We ran ωB97M-V//r²SCAN+rVV10 on ZrCp(NMe2)3 adsorbed on bare GaN(10-10) (coverage 0.55 per nm², intact) (remark: not checked against measurements; partly dissociated, with a bond stretched by over 18%) and found that its adsorption energy, negative when adsorption is favourable is -4.15 eV. We ran r²SCAN+rVV10 on hexafluoroacetylacetone (enol) adsorbed on hydroxylated monoclinic HfO2(001), with 7.6 bridging OH per nm² (coverage 0.95 per nm², intact) (remark: not checked against measurements; at best metastable, as a reacted form is lower in r2SCAN+rVV10) and found that its adsorption energy, negative when adsorption is favourable is -1.20 eV. We ran RPBE//rev-vdW-DF2 on I adatom on Ir(111) precovered with 11.6 F atoms per nm² (1.03 nm² of surface per periodic cell) (remark: the same calculation in rev-vdW-DF2 missed its lab check on clean surfaces) and found that its surface binding energy of the adsorbate, Eb (negative if bound) is -2.73 eV and its adsorption energy relative to that on the clean surface (positive = destabilized) is -0.36 eV. When Si2H6 adsorbed on Mo(110) precovered with 7.1 F per nm² (1.12 nm² cell) is calculated with r²SCAN+rVV10//rev-vdW-DF2 (remark: the same calculation in rev-vdW-DF2 missed its lab check on clean surfaces; the layer rearranges into a higher form than its reference, and a lower one may exist; an adsorbate has partly split; an adsorbed state may be short-lived; it may split as it lands), the surface binding energy of the adsorbate, Eb (negative if bound) is -4.39 eV. We ran r²SCAN+rVV10//rev-vdW-DF2 on Ru(hfac)2(CO)2 adsorbed on Ru(0001) precovered with 15.7 Zn per nm² (1.59 nm² cell, hfac: hexafluoroacetylacetonate) (remark: the same calculation in rev-vdW-DF2 missed its lab check on clean surfaces) and found that its surface binding energy of the adsorbate, Eb (negative if bound) is -0.64 eV. When SiH₂Cl₂ on Si-terminated Mo₃Si(110) with a preadsorbed N(CH₃)₂ density of 3.7 × 10¹⁴ cm⁻² (1.35 nm² of surface per periodic cell) is calculated with rev-vdW-DF2 (remark: this method missed its lab check on clean surfaces; the layer rearranges into a higher form than its reference, and a lower one may exist; the search may have missed a lower arrangement of the layer), the surface binding energy of the adsorbate, Eb (negative if bound) is -1.21 eV. We ran optB88-vdW//rev-vdW-DF2 on H₂ on Rh(111) with 2.5 preadsorbed MeCp ligands per nm² (1.57 nm² of surface per periodic cell) (remark: the same calculation in rev-vdW-DF2 missed its lab check on clean surfaces; an adsorbed state may be short-lived; only a state on top of the layer, and a chemisorbed one may have been missed; it may split as it lands) and found that its surface binding energy of the adsorbate, Eb (negative if bound) is -0.09 eV. When an adsorbed I atom on the Al-terminated RuAl(100) surface precovered with 13.0 O atoms/nm² (1.07 nm² of surface per periodic cell) is calculated with rev-vdW-DF2 (remark: this method missed its lab check on clean surfaces; the surface itself rearranges; the layer rearranges into a lower form than its reference; the layer has a lower arrangement that the search missed; may include a further rebuilding of the surface), the surface binding energy of the adsorbate, Eb (negative if bound) is -2.49 eV.